Calculations on MgHf3P4 in Pm-3m with PBEsol yield a volume of 17.7 Å³/atom.
Calculations on SrCaGe2Se4 in P2/m (biaxially strained by -2.4% in the (001) plane) with optB88-vdW yield an energy relative to the unstrained cell of 7.992 meV/atom and a mean in-plane stress, positive in tension of -2.088 GPa.
With MS2, we obtain for VWTaRu in F-43m (remark: doubtful) a mean Fermi velocity of 3.052 10⁵ m/s.
Calculations on Sr2YAgF8 in I4/mmm with PBEsol yield an electron effective mass of 0.60 m_e.
Calculations on MgCdSeS in Pmm2 (biaxially strained by -2.25% in the (001) plane) with HSE03 yield a calculated band gap of 1.31 eV.
Calculations on Ba2SrO3 in Immm with r²SCAN+D4 yield a volume of 19.8 Å³/atom.
With SCAN+rVV10, we obtain for Hf4N in Pm-3m (uniaxial strain ∥ [001]: -1.5%) a density of states within about 0.2 eV of the Fermi level of 0.815 states/eV per atom, an energy relative to the unstrained cell of 2.000 meV/atom and a uniaxial stress, positive in tension of -3.143 GPa.
With r²SCAN+D3(BJ)-ATM, we obtain for Cs2SeS2 in Cmc21 an electron effective mass of 0.60 m_e.
With N12, we obtain for Ni2C in P-62m a formation energy of 0.27 eV/atom.
With PET-OMat-S (machine-learned potential), we obtain for Pb2Si5C in Cmm2 a lowest optical phonon at the zone centre (negative if imaginary) of 30.36 cm⁻¹.
With HSE06, we obtain for HgPb2I4 in C2/m a volume of 56.8 Å³/atom.
With TM, we obtain for Pb3SnO6 in R-3 (uniaxial strain ∥ [11-20]: +1%) a calculated smallest direct gap of 1.576 eV.
With r2SCAN, we obtain for KNa2VO8 in I-42m a hole mass (harmonic mean over directions) of 5.102 m_e and a highest zone-centre vibration of the computed cell of 965.0 cm⁻¹.
With PET-OMat-S (machine-learned potential), we obtain for AgNi2Cu3 in P6/mmm a formation energy of 0.19 eV/atom.
Calculations on Mg2CdZnSe4 in P-42m with PBEsol+U yield a lowest optical phonon at the zone centre (negative if imaginary) of 51.24 cm⁻¹, a mean electronic relative permittivity of 5.938, a long-wavelength refractive index (mean over directions) of 2.437 and a birefringence (extraordinary less ordinary index) of -0.031.
With r2SCAN, we obtain for BeGeN2 in I-42d (biaxially strained by +1.6% in the (100) plane) (remark: without LO-TO splitting) a highest zone-center phonon of 771 cm-1.
Calculations on YSc2InN4 in I4/mmm (uniaxial strain ∥ [110]: +1%) with DD-RSH-CAM yield a calculated smallest direct gap of 1.837 eV.
Calculations on hexagonal La2O3 (uniaxial strain ∥ [11-20]: +3%) with MS1 yield an energy relative to the unstrained cell of 2.733 meV/atom and a uniaxial stress, positive in tension of 1.892 GPa.
With HSE12s, we obtain for Zr2CrAu in Fm-3m a Poisson's ratio (Hill average) of 0.358, a longitudinal speed of sound in a polycrystal of 4.574 km/s, a transverse speed of sound in a polycrystal of 2.151 km/s and an elastic Debye temperature of 273.2 K.
Calculations on KCdIrH6 in F-43m with PBEsol (remark: doubtful: the cell is unstable against strain in DFT) yield an elastic constant C11 of 84.74 GPa, an elastic constant C12 of 31.43 GPa and an elastic constant C44 of -58.96 GPa.
Calculations on GeSbSe3 in R-3 with BEEF-vdW yield a lowest optical phonon at the zone centre (negative if imaginary) of 18.75 cm⁻¹.
With HSE06, we obtain for Na3Cl2Br in P-3m1 a formation energy of -1.86 eV/atom.
With PET-OMAD-S (machine-learned potential), we obtain for BaGeS2 in Pm (remark: without LO-TO splitting) a highest zone-center phonon of 341 cm-1.
Calculations on Hf2SnS6 in C2/m with vdW-DF3-opt1 yield a volume of 22.4 Å³/atom.